According to Boltzmann equation in r2SCAN, Cr4MnZnS8 [F-43m, cubic] (temperature: 300) has a r2SCAN BTE mode-averaged phonon linewidth normalized by frequency at 300 K of 0.61 % and an off-diagonal share of the lattice thermal conductivity at 300 K from r2SCAN Boltzmann transport of 1.54 %. According to Boltzmann equation in r2SCAN, InY3O6 [Ia-3, cubic] (temperature: 300, grain: 20) has a r2SCAN BTE mode-averaged phonon linewidth normalized by frequency at 300 K of 1.72 %. At the Boltzmann equation in r2SCAN+rVV10 level, ZrHgS2 [R-3m, rhombohedral] (temperature: 300) shows a r2SCAN BTE mode-averaged phonon linewidth normalized by frequency at 300 K of 20.91 %. According to Boltzmann equation in r2SCAN+rVV10, Bi2GeTe4 [R-3m, rhombohedral] has a r2SCAN BTE mode-averaged phonon linewidth normalized by frequency at 300 K of 8.70 %. According to Boltzmann equation in r2SCAN, RbSH [P21/m, monoclinic] has a r2SCAN BTE mode-averaged phonon linewidth normalized by frequency at 300 K of 59.20 %. At the Boltzmann equation in r2SCAN level, Ba2TiS4 [Pnma] shows a r2SCAN BTE mode-averaged phonon linewidth normalized by frequency at 300 K of 9.50 %. At the Boltzmann equation in r2SCAN+rVV10 level, Tl2GeS3 [P-1, triclinic] (remark: relaxed again to a volume 10% smaller than its try's) shows a r2SCAN BTE mode-averaged phonon linewidth normalized by frequency at 300 K of 8.04 %. At the Boltzmann equation in r2SCAN+rVV10 level, Hg3MgTe4 [P-43m, cubic] shows a r2SCAN BTE mode-averaged phonon linewidth normalized by frequency at 300 K of 10.16 %. At the Boltzmann equation in r2SCAN+rVV10 level, Ca4Te3S [P4/mmm, tetragonal] shows a r2SCAN BTE mode-averaged phonon linewidth normalized by frequency at 300 K of 13.78 %. At the Boltzmann equation in r2SCAN level, Sc3Al5O12 [Ia-3d] shows a r2SCAN BTE mode-averaged phonon linewidth normalized by frequency at 300 K of 2.57 %. According to Boltzmann equation in r2SCAN+rVV10, β-As2Te3 [R-3m] has a r2SCAN BTE mode-averaged phonon linewidth normalized by frequency at 300 K of 38.00 %. According to Boltzmann equation in r2SCAN, Mg2Na2Si5O13 [C2/m, monoclinic] (temperature: 300) has a r2SCAN BTE mode-averaged phonon linewidth normalized by frequency at 300 K of 2.90 % and an off-diagonal share of the lattice thermal conductivity at 300 K from r2SCAN Boltzmann transport of 39.00 %. According to Boltzmann equation in r2SCAN+rVV10, Hg4MgTe5 [I-4, tetragonal] (temperature: 300) has a r2SCAN BTE mode-averaged phonon linewidth normalized by frequency at 300 K of 10.11 %. At the Boltzmann equation in r2SCAN level, GaY3Se2 [C2/m, monoclinic] (temperature: 300, grain: 20) shows a r2SCAN BTE mode-averaged phonon linewidth normalized by frequency at 300 K of 0.45 %. At the Boltzmann equation in r2SCAN level, Ta2AgTe4 [Pm, monoclinic] shows a r2SCAN BTE mode-averaged phonon linewidth normalized by frequency at 300 K of 15.11 %. According to Boltzmann equation in r2SCAN, dmitryivanovite (Al2CaO4) (temperature: 300) has a r2SCAN BTE mode-averaged phonon linewidth normalized by frequency at 300 K of 2.07 % and an off-diagonal share of the lattice thermal conductivity at 300 K from r2SCAN Boltzmann transport of 29.81 %. At the Boltzmann equation in r2SCAN level, GaLaTe2 [P21/m, monoclinic] shows a r2SCAN BTE mode-averaged phonon linewidth normalized by frequency at 300 K of 11.10 %. According to Boltzmann equation in r2SCAN, VCa5O6 [C2/m, monoclinic] has a r2SCAN BTE mode-averaged phonon linewidth normalized by frequency at 300 K of 1.26 %. At the Boltzmann equation in r2SCAN level, Sc2TiO5 [Pnma] shows a r2SCAN BTE mode-averaged phonon linewidth normalized by frequency at 300 K of 14.40 %. According to Boltzmann equation in r2SCAN, Ga3Co4Ge [R3, rhombohedral] (temperature: 300) has a r2SCAN BTE mode-averaged phonon linewidth normalized by frequency at 300 K of 1.78 % and an off-diagonal share of the lattice thermal conductivity at 300 K from r2SCAN Boltzmann transport of 8.57 %. At the Boltzmann equation in r2SCAN level, antiperovskite Li3OCl shows a r2SCAN BTE mode-averaged phonon linewidth normalized by frequency at 300 K of 10.37 %. According to Boltzmann equation in r2SCAN+rVV10, Si8Te7S [R3m] has a r2SCAN BTE mode-averaged phonon linewidth normalized by frequency at 300 K of 2.45 %. At the Boltzmann equation in r2SCAN level, UNa5O5 [C2/m, monoclinic] (temperature: 300) shows a r2SCAN BTE mode-averaged phonon linewidth normalized by frequency at 300 K of 2.71 % and an off-diagonal share of the lattice thermal conductivity at 300 K from r2SCAN Boltzmann transport of 13.58 %. At the Boltzmann equation in r2SCAN level, Tl2Se3 [Cc, monoclinic] (temperature: 300) shows a r2SCAN BTE mode-averaged phonon linewidth normalized by frequency at 300 K of 14.90 %. At the Boltzmann equation in r2SCAN+rVV10 level, Y2SiTe [I41/amd] (temperature: 300, grain: 20) shows a r2SCAN BTE mode-averaged phonon linewidth normalized by frequency at 300 K of 0.76 % and an off-diagonal share of the lattice thermal conductivity at 300 K from r2SCAN Boltzmann transport of 1.20 %. According to Boltzmann equation in r2SCAN+rVV10, Mg3Hg2Se5 [I-4m2] has a r2SCAN BTE mode-averaged phonon linewidth normalized by frequency at 300 K of 8.95 %. According to Boltzmann equation in r2SCAN, V2SiO5 [P-1] (temperature: 300, grain: 20) has a r2SCAN BTE mode-averaged phonon linewidth normalized by frequency at 300 K of 0.94 % and an off-diagonal share of the lattice thermal conductivity at 300 K from r2SCAN Boltzmann transport of 3.85 %. According to Boltzmann equation in r2SCAN+rVV10, VTl3Se4 [I-43m, cubic] has a r2SCAN BTE mode-averaged phonon linewidth normalized by frequency at 300 K of 9.02 %. According to Boltzmann equation in r2SCAN+rVV10, α-Bi2O5Se has a r2SCAN BTE mode-averaged phonon linewidth normalized by frequency at 300 K of 12.19 %. At the Boltzmann equation in r2SCAN+rVV10 level, MgNa2GeTe4 [I-42m, tetragonal] shows a r2SCAN BTE mode-averaged phonon linewidth normalized by frequency at 300 K of 9.65 %. According to Boltzmann equation in r2SCAN, Sn5Te6 [C2/m, monoclinic] (temperature: 300) has a r2SCAN BTE mode-averaged phonon linewidth normalized by frequency at 300 K of 3.92 %. At the Boltzmann equation in r2SCAN level, SnCu2Tl2Te4 [Fmm2, orthorhombic] shows a r2SCAN BTE mode-averaged phonon linewidth normalized by frequency at 300 K of 14.92 %.